Al2AsSb in P-4m2; TPSS (remark: without LO-TO splitting); top zone-centre optical mode 354 cm-1
PbSiGe2 in P-4m2; MACE-MPA-0 (machine-learned potential); lowest ω_opt(Γ) (< 0 if imaginary) 22.76 cm-1
In2GaAl3P6 in P-4m2, under biaxial strain of -2% in the (110) plane; HSE06@PBE; calculated minimum direct band gap 2.185 eV
Mg2HgZnTe4 in Cm; GGA-PBEsol; ΔH_f -0.53 eV/atom